Formula	Symmetry	Method	Remark	Result
lead hafnate	#46	PBEsol	without LO-TO splitting	highest zone-center phonon frequency 758 cm-1
Ga2IrLi	#225	LDA	-	density of states within about 0.2 eV of the Fermi level 0.377 states/eV per atom; mean Fermi velocity 8.282 10⁵ m/s